sX-LDA gives orthorhombic Ag2RuW (No. 63) a theoretical band gap of 0.00 eV. HSE06 predicts that Zr2AuB2 (Cmmm) (on the lattice of Ti2AuB2) has a theoretical band gap of 0.00 eV. HSE06 predicts that hexagonal BeSTe2Zn2 (No. 186) ((11-20) biaxial strain, ε = +1.5%) has a theoretical band gap of 1.31 eV. B3LYP predicts that rhombohedral Cd5S4Se (No. 160) (at a pressure of 8 GPa) has a theoretical band gap of 2.12 eV. HSE06 gives triclinic Mg5SSe3Te2Zn (No. 1) a theoretical band gap of 3.17 eV. LDA predicts that monoclinic CaNb2O6 (No. 12) has a theoretical band gap of 3.42 eV. HISS gives rhombohedral Bi3SbSe2Te4 (No. 160) a theoretical band gap of 1.02 eV. PBEsol+DMFT predicts that orthorhombic Hf3N4V (No. 25) has a theoretical band gap of 0.00 eV. r2SCAN gives zinc-blende MgSe (No. 216) ((001) biaxial strain, ε = -1.6%) a theoretical band gap of 3.35 eV. Experimentally, unstrained MgSe (zinc blende, F-43m) has a band gap of 4.05 eV (300 K). HISS predicts that monoclinic As2Mo (No. 12) has a theoretical band gap of 0.00 eV. As measured, it has a band gap of 0 eV (a metal, no gap). HSE06 predicts that cubic PRhZr (No. 216) has a theoretical band gap of 1.88 eV. DD-RSH-CAM gives GaAl3Sb4 (Pmm2) a theoretical band gap of 1.37 eV.